Calculated properties

With r²SCAN+D3(BJ), we obtain for Ga5Al3Se4S4 (space group P3m1) an a of 3.661 Å and a c-axis lattice parameter of 31.83 Å.
With HSE06 hybrid DFT, we obtain for a (100) film of RhNi3 (about 8 Å thick ({0001} on the underlying hexagonal axes), with Pd for the outermost Ni) a calculated band gap of 0.00 eV.
With N12, we obtain for a Bi3SbSe6(010) slab (space group P2_1/m) (8.2-Å-thick slab) an E_vac − E_VBM of 4.93 eV.
With DFT-LDA, we obtain for Y2Au2Zn3 (space group C2/m) (remark: doubtful: it includes the strain energy of another functional's geometry) a ΔHf of -0.59 eV atom⁻¹.
Calculations on a (100) surface slab of TiPdNiAu (slab thickness of about 8 Å) with DFT (PBEsol) yield an a of 3.837 Å, a unit-cell parameter b of 7.659 Å, a nearest-neighbor distance averaged over all atoms of 2.604 Å and a separation of the outermost nuclei along the surface normal of 6.031 Å.
Calculations on Li11PbNb4O16 (space group P2) with rVV10 yield a maximum site-projected spin moment of 0.699 Bohr magnetons.
Calculations on a neutral iridium-site vacancy (site 2 of 3) in V2Ru3Ir3 (space group Pm) (relative to the pure elements, supercell of 32 atoms) with SevenNet-l3i5 (machine-learned potential) yield an energy of formation of 2.57 eV.
With PET-OMAD-S (machine-learned potential), we obtain for Au4Ag2Li3 (space group C2/m) a ΔHf of -0.33 eV atom⁻¹.